{"formula": "Pt5Ni3", "sg": "P4/mmm", "xc": "DFT (r2SCAN)", "remark": "doubtful: it includes the strain energy of another functional's geometry", "E_f [eV/atom]": -0.12}
{"formula": "Cr4SbSe8", "sg": "R-3m, rhombohedral", "case": "Te dopant on a Se site (Te_Se) (3-fold site), 1 in 16", "xc": "DFT (LDA)", "electronic DOS in a window of about ±0.4 eV centered on the Fermi energy [states/eV per atom]": 0.432, "spin polarization ratio near the Fermi energy [%]": 84.37, "cell spin magnetic moment [μ_B]": 22.19, "maximum site-projected spin moment [μ_B]": 3.426}
{"formula": "Ca2Ni4PAs3", "sg": "C222, orthorhombic", "case": "Sn dopant on an As site (Sn_As) (4-fold site), 1 in 9", "xc": "r²SCAN+SOC", "electronic DOS in a window of about ±0.4 eV centered on the Fermi energy [states/eV per atom]": 0.557}
{"formula": "Y3IrPdAgIn3", "sg": "P3, trigonal", "case": "neutral Ir self-interstitial (Ir_i), 27-atom cell", "xc": "DFT (r2SCAN)", "maximum host-atom displacement Δr_max [Å]": 0.686}